Zn(OH)2 (space group R-3m, no. 166) was studied in r2SCAN+rVV10, where its formation energy per atom equals -1.27 eV atom⁻¹. When Zn(OH)2 (orthorhombic, P212121) is measured, the formation enthalpy is -644 kJ/mol, or -1.33 eV/atom.